First-principles data

1. ε1-Cu₃Ge, with b the longer of the a and b axes: RPBE (remark: not checked against measurements) total Fermi surface area, summed over both spins 30.2 Å⁻², average carrier speed at the Fermi level 8.95 ×10⁵ m/s, Fermi-level DOS per atom 0.290 states/(eV atom)
2. Ta–O bond scission in TaO(OH)₂-OTaO(OH)₂, a molecular model of Ta₂O₅, via acidic hydrolysis with H₃O⁺ in water, no further explicit waters, etchant at 1 mol/L, hydrolysis: PBE0-D3(BJ)/SMD//B3LYP-D4 (remark: this method missed its lab check; the change with temperature is unreliable; the metal has fewer neighbors than in many solids, so may react far more easily than its film; the metal may hold too few waters; with so few waters the separated reactants lie too high, so the etchant seems too reactive; ωB97M-V's barriers on metals are below measured ones; forms with a further bridge, which can be much lower, were left out) per-bond log10 TST rate (rate in s⁻¹) for 1 M etchant at T = 80 °C 4.5, per-bond log10 TST rate (rate in s⁻¹) for 1 M etchant at T = 160 °C 6.0
3. shorted capacitor of polar (Pca21) Hf0.5Zr0.5O2 (001) on Ti-ended TiN(111) and under W(110), 8 cation planes thick, ordered alloy, rock-salt TiN and bcc W strained to fit the film, abrupt single-domain model, polarization counted from cubic fluorite: TASK on r²SCAN+rVV10 geometries (remark: not checked against measurements) shift in the average of the top and bottom electron barriers on switching the polarization from down to up 0.69 eV
4. a parallel bilayer of MoSe2 in AbA BcB stacking, at +4% biaxial strain, sites lettered from the bottom, anions in capitals: r²SCAN+rVV10 (remark: not checked against measurements) calculated energy gap 0.56 eV
5. c-[CCH(O)CH₂CH₂CCHCHCH]* + O* → c-[C(O)CCHCHCHCCH₂CH₂]* + OH* on Rh(211): harmonic transition-state theory on optB88-vdW//rev-vdW-DF2 (remark: the same calculation in rev-vdW-DF2 missed its lab check on barriers) log10(k_f/s⁻¹) at 200 °C, per site at unit coverages 1.0, log10(k_f/s⁻¹) at 300 °C, per site at unit coverages 3.1, log10(k_f/s⁻¹) at 400 °C, per site at unit coverages 4.6, log10 of the reverse reaction rate per site in s⁻¹ at unit coverages and 300 °C -0.8
6. the reaction Al(CH3CH(CH2)CH3)3I* → Al(CH3CH(CH2)CH3)3* + I* on Al-terminated Al3Ti(110): RPBE//rev-vdW-DF2 (remark: this method puts whole depositions too far uphill) reaction energy with each species adsorbed separately 0.19 eV
7. wurtzite ZnO with Si on 4.17% of the cation sites and compensating vacancies on 4.17% of the cation sites, stress-free, one quasi-random Zn44Si2O48 cell: hybrid DFT (HSE06) (remark: the same calculation in r2SCAN+rVV10 missed its lab check) in-plane optical dielectric constant (perpendicular to c) 3.58, out-of-plane optical dielectric constant (parallel to c) 3.63
8. electron-impact cracking of TaF₃ gas to TaF₂⁺ + F + 2e⁻: CCSD(T)//ωB97X-D3(BJ) (remark: not checked against measurements) 0 K thermochemical threshold energy 14.71 eV
9. atomic O on the Si-terminated tetragonal MoSi2(112) surface, 1.2 O atoms per nm², energetically preferred site: RPBE on rescaled rev-vdW-DF2 geometries (remark: the same calculation in rev-vdW-DF2 missed its lab check on pure metals) adsorption energy of O relative to H₂O(g) − H₂(g) (negative = exothermic) -0.58 eV
10. HCl/α-cristobalite SiO₂(101) with 4.9 F nm⁻², coverage 0.61 × 10¹⁴ cm⁻², molecular state: RPA+rSE@PBEsol//r²SCAN+rVV10 (remark: not checked against measurements) binding energy to the surface (negative if bound) -0.20 eV
11. the aqueous cleavage of the Si-O bond of Si(OH)3-OAl(OH)3⁻ (a cluster model of a silicate of Al) by HF2⁻, 3 further explicit waters, etchant at 1 mol/L, associative path: LC-ωPBE-D3(BJ)/SMD//B3LYP-D4 (remark: this method missed its lab check; the change with temperature is unreliable; continuum solvation is poor at so high a charge; the metal has fewer neighbors than in many solids, so may react far more easily than its film; the metal may hold too few waters; forms with a further bridge, which can be much lower, were left out) per-bond log10 TST rate (rate in s⁻¹) for 1 M etchant at T = 80 °C 1.9
12. a Si dangling bond (backed by two Si and one O) near the interface of SiO2 on Si0.75Ge0.25(001) strained to Si, 0.7 Å into the Si0.75Ge0.25 from interface 2, total charge 0, reaction: Si• + H2O → Si-OH + H: HISS (remark: one path at one site in one model; the released atom ends up bonded, not free; an end point may not be fully relaxed; the path dips below its start; not checked against measurements) energy of reaction (final minus initial state) -1.06 eV
13. amorphous In-Ga-Zn oxide (In:Ga:Zn = 3:1:1), O atom (bonded to 2 In, 1 Ga and 1 Zn; 2.37 Å from the defect) at interstitial H (charge +1; as a hydroxyl; nearest metals In at 2.5 Å, In at 2.8 Å, In at 2.9 Å, In at 3.1 Å and In at 3.1 Å): LAK on r²SCAN geometries (remark: such values missed their lab check; a learned potential made the glass; the sign means little, as η is near 1) C_Q (e²qQ/h) of ¹⁷O -2.53 MHz
14. the gas-phase abstraction CuCl + SiCl3 → Cu + SiCl4: PW6B95-D3(BJ)//ωB97X-D3(BJ) (remark: the same calculation in ωB97M-V missed its lab check on activation energies) doublet TS enthalpy relative to isolated reactants (T = 298 K) -68.8 kJ/mol
15. aqueous Sc-O scission with H₃PO₄ as the etching species (Sc(OH)F(H₂O)-OSc(OH)₂(H₂O) cluster for Sc₂O₃), plus 3 explicit H2O, etchant conc. 1 M, route beginning with attachment of the incoming group to the metal: ωB97M-V/SMD//B3LYP-D4 (remark: this method missed its lab check; includes the metal's uptake of water; the metal may hold too few waters; forms with a further bridge, which can be much lower, were left out) ΔG of the reactant complex vs. separated reactants (25 °C) -91.7 kJ/mol, free energy of the Sc–O bond-forming transition state TS1 relative to the isolated reactants at 25 °C -86.2 kJ/mol, G(first intermediate) − G(separated reactants) at 25 °C (intermediate with the bond intact and a new non-water group on the metal) -137.9 kJ/mol, free energy of intermediate 2, with the bond unbroken and a new non-aqua ligand on the metal centre, relative to the isolated reactants at 25 °C -107.0 kJ/mol, ΔG_PC relative to isolated reactants (T = 25 °C) -103.0 kJ/mol
16. gas-phase dissociative ionization e⁻ + Ga(EtCp)Me → GaMe⁺ + EtCp + 2 e⁻: ωB97M-V//ωB97X-D3(BJ) (remark: not checked against measurements) 0 K thermochemical threshold energy 8.94 eV
17. the reaction acac* → CH3CCHC(CH3)O* + O* on Al-terminated θ-CuAl2(001), acac: acetylacetonate: RPBE//rev-vdW-DF2 (remark: not checked against measurements; the surface itself rearranges) reaction energy with each species adsorbed separately -1.32 eV
18. 4H-SiC (space group P63mc), interstitial B, 4H polytype, charge 0, spin 1/2, about Cs symmetry, nucleus: Si with 3 C at 1.86 to 1.87 Å and 1 B at 1.87 Å, 2.88 Å from the atom with the most spin: r²SCAN on HSE06 geometries (remark: this charge is never the stable one) spin-up minus spin-down electron count in the atom's Voronoi cell 0.063 electrons
19. gas-phase dissociative ionization e⁻ + ZnMe(hfac) → ZnMe + hfac⁺ (rearranged) + 2 e⁻, hfac: hexafluoroacetylacetonato: ωB97M-V//ωB97X-D3(BJ) (remark: not checked against measurements) 0 K thermochemical threshold energy 14.44 eV
20. amorphous Al₂O₃ surface with an OH density of 7.2 nm⁻², reaction C3H9OSi* + H2 → C3H10OSi + H* at a full inhibitor layer of (diethylamino)trimethylsilane (bound by SiMe3(NEt2) + H* → SiC3H9* + C4H11N; 2.7 per nm²), 1.11 nm² supercell, gas pressure 10 Pa: transition-state theory on rev-vdW-DF2//r²SCAN+rVV10 (remark: r2SCAN+rVV10 missed its lab check on layers' densities and losses; one patch of a glass that a learned potential made; the slab has a lower form) activation energy for reaction out of the adsorbed state from the Arrhenius equation at 250 °C 1.67 eV, log10 k_fwd (k_fwd in s⁻¹, adsorbed reactant) at 250 °C -5.9, log10 of the backward rate constant (s⁻¹) at 250 °C 7.9, E_a for desorption of the gaseous product (Arrhenius, 250 °C) 0.97 eV, log10 of the rate coefficient for desorption of the gaseous product in s⁻¹ at 250 °C 9.0, log10 of the reactive sticking probability at 250 °C -19.1
21. the gas-phase dissociative ionization e⁻ + C3F6 → CF2CFCF2⁺ + F + 2 e⁻, parent molecule: hexafluoropropene: r²SCAN-D4//ωB97X-D3(BJ) 0 K thermochemical threshold energy 12.59 eV
22. bare TiN(100) slab, reaction [C6H5S]* + Ru(tmm)(CO)3 → [C6H5S]Ru(tmm)(CO)2* + CO (Ru(tmm)(CO)3 = tricarbonyl(trimethylenemethane)ruthenium) at a full inhibitor layer of benzenethiol (bound by PhSH → C6H5S* + ½ H2; 2.8 per nm²), less one molecule per cell,, 1.78 nm² supercell: rev-vdW-DF2//r²SCAN+rVV10 (remark: not checked against measurements; an unconfirmed saddle) transition-state level, with the zero of energy at the separated reactants 0.75 eV
23. InP:Cd (F-43m, [Cd] = 1.2×10²¹ cm⁻³, 6.25% of the In sublattice), regular array of uncharged dopant atoms, r2SCAN+rVV10-optimized cell of the undoped host, spin-orbit effects omitted: HSE06 on r²SCAN geometries (remark: this method missed its lab check) increase in the optical gap ΔE_g,opt 0.485 eV, optical effective mass of holes m*_opt 0.523 mₑ, ħω_p 1.80 eV
24. the gas-phase reaction TiMe(NMe2)3 → TiMe(NMe2)2 + NMe2: PBE0-D3(BJ) reactant Ti-N distance to the leaving group 1.887 Å, overall Wiberg-Mayer bond order between the leaving ligand and the rest of the complex 1.01, k_rel (relaxed force constant) of the bond undergoing dissociation 318 N/m, net Bader charge on the leaving group in the reactant -0.50 e, electronic dissociation energy with fragments kept at their geometries in the reactant 365 kJ/mol
25. Al (space group Fm3̄m), pair of off-center substitutional F atoms on Al sites, 108-site supercell, 2.27 Å apart, on lattice sites 2.82 Å apart, sharing no host neighbours, each F beside 2 Al: DFT (r2SCAN) excess relaxation volume of the pair over the two separated defects combined 0.9 Å3, largest displacement among the host lattice atoms 0.15 Å, partial charge on fluorine from Bader analysis -0.97 e, shortest fluorine-aluminum distance 1.79 Å, distance of the fluorine atom from its nominal lattice position 1.81 Å
26. a free-standing (010) film of 6 cation layers cut from polar orthorhombic (Pca21) Hf0.5Zr0.5O2, polar axis c, Hf and Zr in alternate planes, at -1.5% biaxial strain, bare: r²SCAN on r²SCAN+rVV10 geometries (remark: not checked against measurements) γ_surf (mean of both faces, relative to the equally strained crystal) 2.03 J m-2, energy with respect to strain-free monoclinic bulk (P21/c) 625.4 meV per cation, total energy of the uncleaved crystal at matching strain relative to that of undeformed monoclinic bulk (space group P21/c) 81.5 meV per cation, absolute vacuum-level difference between the two surfaces 0.00 eV
27. t-HfO₂ (P42/nmc), unstrained: DFT (LDA) shortest axis of the pseudocubic unit cell 5.003 Å, median of the three pseudocubic lattice parameters 5.003 Å, longest cell edge in the pseudocubic setting 5.102 Å
28. the product complex of the gas-phase ligand exchange MoOF4 + SiH3N(CH3)2 → MoO(N(CH3)2)F3 + SiH3F, singlet: ωB97X-D3(BJ) distance between the Mo and F atoms whose bond is broken in the reaction 2.57 Å, Mo-F Mayer bond order (bond broken by the reaction) 0.14, distance between the Si and N atoms whose bond is broken in the reaction 4.55 Å, Si-N Mayer bond order (bond broken by the reaction) 0.00, r_Mo–N (bond formed during the reaction) 1.90 Å, bond order (Mayer) of the Mo–N bond formed on going from reactants to products 1.18
29. fluorine incorporated in place of oxygen in an amorphous oxide of In, Ga and Zn in the atomic ratio 2:1:3, q = +1, fluoride, d(F–Zn) = 2.05 Å, d(F–In) = 2.13 Å, 2.26 Å: DFT (r2SCAN) (remark: a learned potential made the glass) ω_max of the defect (harmonic, host fixed) 411 cm^-1, net atomic charge of that F from Bader analysis -0.79 e
30. the second transition state in the aqueous cleavage of the Si-O bond of Si(OSiH3)F2-OSiH3 (a cluster model of SiO2) by HF, 1 further explicit water, etchant at 1 mol/L, associative path; at this point: H transfer: B3LYP-D4/C-PCM d(Si–O) for the bond to the leaving group 1.820 Å, imaginary frequency magnitude 71 cm^-1
31. Ga3 Ni2 (space group P3̄m1), crystal structure from r2SCAN: DFT-PBEsol ballistic-limit conductance per cross-sectional area, current crossing the (0001) plane 0.476 ×10¹⁵ S/m², ballistic-limit conductance per cross-sectional area, current crossing the (101̄0) plane 0.626 ×10¹⁵ S/m², ballistic-limit conductance per cross-sectional area, current crossing the (112̄0) plane 0.613 ×10¹⁵ S/m², ballistic-limit conductance per cross-sectional area, current crossing the (101̄1) plane 0.596 ×10¹⁵ S/m²
32. threefold-coordinated Ga with a dangling bond, bonded to two Sb and one O, near the interface of Al₂O₃ on the Ga-terminated GaSb(001) surface, 0.0 Å deep in GaSb, from interface 1 at its cation-terminated top (001) face bordering Al₂O₃: HISS (remark: one site in one model; the same calculation in HSE06 failed its lab check on Si and SiC) ε(+1/-1) − E_VBM, GaSb 0.56 eV